Calculated properties

amorphous InGaZnO4 cooled from the melt at 270 K/ps, In atom (neighbours O at 2.04, 2.07, 2.10, 2.19 and 2.45 Å; nearest metal Zn at 2.87 Å; 6.17 Å from the defect) at an O vacancy holding one H (charge 0; as H on metal; the missing O was bonded to 2 In and 1 Zn; nearest metals In at 2.0 Å, Zn at 2.1 Å, In at 2.6 Å, Ga at 3.2 Å and Ga at 3.3 Å) by DFT (r2SCAN) (remark: a learned potential made the glass; it may ionize in a larger cell; this form is never the stable one in HSE06) → spin-up minus spin-down s-electron count in the atomic PAW sphere 0.007 electrons, p contribution to the atom's net spin in its projector augmented-wave (PAW) sphere 0.002 electrons, net spin of d character in the atom's projector augmented-wave sphere 0.000 electrons